Computed values

When Mg2PI in No. 160 is calculated with SevenNet-l3i5 (machine-learned potential), the shear modulus (Hill average) is 11.60 GPa, the Young's modulus (Hill average) is 30.22 GPa, the elastic constant C11 is 59.66 GPa, the elastic constant C12 is 28.74 GPa, the elastic constant C13 is 9.26 GPa and the elastic constant C33 is 33.55 GPa.
We ran PET-OMat-S+D3(BJ) (machine-learned potential) on MgSn2I3Br3 in No. 157 (1:1 superlattice) and found that its shear modulus (Hill average) is 9.30 GPa, its Young's modulus (Hill average) is 24.91 GPa, its highest zone-centre vibration of the computed cell is 207.6 cm⁻¹, its Poisson's ratio (Hill average) is 0.339, its longitudinal speed of sound in a polycrystal is 2.849 km/s and its transverse speed of sound in a polycrystal is 1.407 km/s.
We ran MACE-MPA-0 (machine-learned potential) on TaInSeS in Pmm2 (1 + 1 superlattice) and found that its shear modulus (Hill average) is 20.60 GPa, its Young's modulus (Hill average) is 53.97 GPa, its Poisson's ratio (Hill average) is 0.310, its longitudinal speed of sound in a polycrystal is 3.201 km/s, its transverse speed of sound in a polycrystal is 1.679 km/s and its elastic Debye temperature is 196.3 K.
When MnFeW2Si4 in No. 26 (2:2 superlattice) is calculated with MACE-MPA-0 (machine-learned potential), the shear modulus (Hill average) is 66.24 GPa and the Young's modulus (Hill average) is 174.0 GPa.
When Be2YNbGe2 in P-3m1 is calculated with PET-OMAD-S (machine-learned potential), the shear modulus (Hill average) is 104.9 GPa, the Young's modulus (Hill average) is 246.7 GPa, the elastic constant C11 is 276.4 GPa, the elastic constant C12 is 66.96 GPa, the elastic constant C13 is 59.81 GPa and the elastic constant C33 is 222.1 GPa.
We ran MACE-MPA-0 (machine-learned potential) on Ba2CoAgAs2 in No. 25 and found that its shear modulus (Hill average) is 26.18 GPa and its Young's modulus (Hill average) is 65.23 GPa.
We ran MACE-MPA-0 (machine-learned potential) on KNaH2O2 in No. 6 and found that its shear modulus (Hill average) is 6.83 GPa, its Young's modulus (Hill average) is 16.97 GPa and its highest zone-centre vibration of the computed cell is 3715 cm⁻¹.
We ran MACE-MPA-0 (machine-learned potential) on Ga3AlN2Sb2 in Cm and found that its shear modulus (Hill average) is 16.61 GPa, its Young's modulus (Hill average) is 44.67 GPa, its highest zone-centre vibration of the computed cell is 698.1 cm⁻¹, its Poisson's ratio (Hill average) is 0.345, its longitudinal speed of sound in a polycrystal is 3.578 km/s and its transverse speed of sound in a polycrystal is 1.741 km/s.
When LaYSc2O6 in No. 164 (1:1 superlattice) is calculated with MACE-MPA-0 (machine-learned potential), the shear modulus (Hill average) is 61.73 GPa, the Young's modulus (Hill average) is 161.7 GPa, the highest zone-centre vibration of the computed cell is 676.3 cm⁻¹, the Poisson's ratio (Hill average) is 0.310, the longitudinal speed of sound in a polycrystal is 6.884 km/s and the transverse speed of sound in a polycrystal is 3.614 km/s.
When CoNiSi2Ge2 in P4mm (1 + 1 superlattice) is calculated with PET-OMat-S (machine-learned potential), the shear modulus (Hill average) is 38.38 GPa, the Young's modulus (Hill average) is 104.9 GPa and the highest zone-centre vibration of the computed cell is 327.7 cm⁻¹.
When SnGe3Se4 in No. 8 is calculated with PET-OMat-S (machine-learned potential), the shear modulus (Hill average) is 18.35 GPa, the Young's modulus (Hill average) is 46.26 GPa, the highest zone-centre vibration of the computed cell is 191.2 cm⁻¹, the Poisson's ratio (Hill average) is 0.261, the longitudinal speed of sound in a polycrystal is 3.239 km/s and the transverse speed of sound in a polycrystal is 1.843 km/s.
When Mg3Zn3S4Se2 in No. 146 (1:1 superlattice) is calculated with PET-MAD-S 1.6 (machine-learned potential), the shear modulus (Hill average) is 23.87 GPa, the Young's modulus (Hill average) is 63.37 GPa, the elastic constant C11 is 96.35 GPa, the elastic constant C12 is 47.02 GPa, the elastic constant C13 is 39.57 GPa and the elastic constant C33 is 105.2 GPa.